DFT results

We ran DFT (LDA) on neutral interstitial H (H_i) in K2Mo3As3 (space group #187) (32-atom cell) and found that its density of states within about 0.4 eV of the Fermi level is 0.459 states/eV per atom.
When Hf3In5 (space group #65) is calculated with OFR2, the density of states within about 0.4 eV of the Fermi level is 0.524 states/eV per atom.